DFT-r2SCAN run on CrReS6 (chromium rhenium sulfide) (No. 83), at 10 GPa finished: density of states within about 0.2 eV of the Fermi level = 0.394 states/eV per atom
DFT-PBEsol run on GeO6Si2 (No. 21), at 20 GPa finished: volume = 9.8 Å³ per atom
SevenNet-l3i5 (machine-learned potential) run on CHf4N3 (No. 47), +2.4% uniaxial strain along [001] finished: energy relative to the unstrained cell = 6.458 meV/atom, uniaxial stress, positive in tension = 7.227 GPa
DFT (LDA) run on hexagonal diamond Si (No. 194), +2.4% biaxial strain in the (0001) plane finished: lowest optical phonon at the zone centre (negative if imaginary) = 95.06 cm⁻¹
revTPSS run on In2PAs (P-4m2) finished: volume = 27.2 Å³ per atom
DFT-r2SCAN run on Si2C (P3m1), at 2 GPa finished: computed band gap = 0.00 eV
DFT-PBEsol run on LaVGe4 (lanthanum vanadium germanide) (No. 22) finished: volume = 19.0 Å³ per atom
DFT-PBEsol run on intermetallic Na9Ga4 (No. 63), +2% biaxial strain in the (001) plane finished: energy relative to the unstrained cell = 2.821 meV/atom, mean in-plane stress, positive in tension = 0.834 GPa
PET-OMat-S (machine-learned potential) run on intermetallic Ru4RhCoAl6 (No. 99), +0.75% biaxial strain in the (001) plane finished: volume = 13.4 Å³ per atom
MEAM (force field) run on intermetallic CoNi2 (No. 164), +6.75% shear strain between [1-100] and [0001] finished: energy relative to the unstrained cell = 11.96 meV/atom, shear stress = 5.056 GPa
EAM (force field) run on AgCuAl3 (P3m1) finished: elastic constant C11 = 54.82 GPa, elastic constant C12 = 94.20 GPa, elastic constant C13 = 60.50 GPa, elastic constant C33 = 120.9 GPa, elastic constant C44 = 5.35 GPa
DFT-r2SCAN run on Ge6Si5Sn (No. 6), +1.6% uniaxial strain along [100], other dimensions held (remark: doubtful) finished: electron effective mass = 0.15 electron masses